HfO2 [Pca21], Ti on Hf's site next to interstitial H, charge -3, spin 1, about C1 symmetry, nucleus: Hf with 7 O at 2.04 to 2.28 Å, 3.51 Å from the atom with the most spin | DFT-HSE06 (remark: the electron may be partly the host's own) | net spin on the atom (in its Voronoi cell) 0.002 electrons | net d spin on the atom (in its PAW sphere) 0.002 electrons